First-principles data

* W2O3I4 (space group P-1), Se_I center (site 3 of 3), 1 in 16: optPBE-vdW (remark: doubtful: it includes the strain energy of another functional's geometry) substitutional energy 0.68 eV
* SnTiO3 (space group P-1), Ga substituting for Ti, 1 in 6: hybrid DFT (HSE06) (remark: doubtful: it includes the strain energy of another functional's geometry) substitutional energy 5.29 eV
* Rb4Au2SbBi (space group Amm2), Cd_Au center, 1 in 8: MACE-MPA-0 (machine-learned potential) substitutional energy 0.63 eV
* Al2Ta5ZrC4 (space group P-3m1), vanadium incorporated on the Ta sublattice (site 3 of 3), 1 in 20: DFT (PBEsol) substitutional energy 0.69 eV
* Nb2Ti (space group I4/mmm), Ta_Ti center, 1 in 9: BEEF-vdW substitutional energy -0.12 eV
* Nb2W2S5Se3 (space group Pm), Te substituting for Se (site 1 of 3), 1 in 6: PET-OMAD-S (machine-learned potential) (remark: doubtful: it includes the strain energy of another functional's geometry) substitutional energy 0.76 eV
* Ta3B4 (space group Immm), Ca_Ta center (7-fold site), 1 in 15: hybrid DFT (HSE06) (remark: doubtful: it includes the strain energy of another functional's geometry) substitutional energy 3.07 eV
* Cd2SSe (space group Pm), Cu_Cd center (site 1 of 6), 1 in 12: PET-OMat-S (machine-learned potential) substitutional energy 1.32 eV
* 1T-TiS2 (space group P-3m1), Ca_Ti center, 1 in 9: DFT (PBEsol) (remark: doubtful: it includes the strain energy of another functional's geometry) substitutional energy 2.04 eV
* Sn6S2SeTe3 (space group C2/m), Po_Te center (site 2 of 2), 1 in 9: DFT (r2SCAN) (remark: doubtful: the cell's symmetry or starting geometry may have kept it from a lower structure) substitutional energy 0.35 eV
* fluorite-type CoSi2, Re_Si center, 1 in 16: hybrid DFT (HSE06) substitutional energy 0.81 eV
* YLaP2 (space group P4/mmm), Gd_Y center, 1 in 8: DFT (r2SCAN) substitutional energy 0.14 eV
* RuN2 (space group Pnnm), Mo_Ru center, 1 in 8: WC (remark: doubtful: it includes the strain energy of another functional's geometry) substitutional energy -0.66 eV
* Sr3Mg2 (space group P4/mbm), Zr substituting for Sr (4-fold site), 1 in 18: DFT (PBEsol) (remark: doubtful) substitutional energy 2.11 eV
* C14 WBe2 (space group P63/mmc), Cr_W center, 1 in 12: DFT (PBEsol) substitutional energy 0.43 eV
* ZnIr4Ca2Ge3 (space group C222), Sb_Ge center (5-fold site), 1 in 9: BEEF-vdW (remark: doubtful: it includes the strain energy of another functional's geometry) substitutional energy 0.67 eV